Calculated properties

Q: What does r2SCAN give for Y2Sc2C3 in C2/m?
A: The resistivity–mean free path product along the worst axis is 243 ×10⁻¹⁶ Ω m².

Task: estimate the r2SCAN result for Y2PdAs2 in P63mc.
Answer: resistivity–mean free path product along the worst axis 121 ×10⁻¹⁶ Ω m²

Q: What does r2SCAN give for CaRhAl in Pbcm?
A: The resistivity–mean free path product along the worst axis is 38.4 ×10⁻¹⁶ Ω m².

Q: What does r2SCAN+rVV10 give for Cs2PdAuBr6 in I4/mmm?
A: The resistivity–mean free path product along the worst axis is 164 ×10⁻¹⁶ Ω m².

Task: estimate the r2SCAN result for Sr4Pd2Ag in Cm.
Answer: resistivity–mean free path product along the worst axis 53.1 ×10⁻¹⁶ Ω m²

Task: estimate the r2SCAN result for SrPd2Al3 in Cmcm.
Answer: resistivity–mean free path product along the worst axis 22.5 ×10⁻¹⁶ Ω m²

Task: estimate the r2SCAN result for ordered Hf0.5Zr0.5As in P6_3mc.
Answer: resistivity–mean free path product along the worst axis 41.1 ×10⁻¹⁶ Ω m²

Task: estimate the r2SCAN result for Mg2ZnGa8 in P4/mmm.
Answer: resistivity–mean free path product along the worst axis 10.4 ×10⁻¹⁶ Ω m²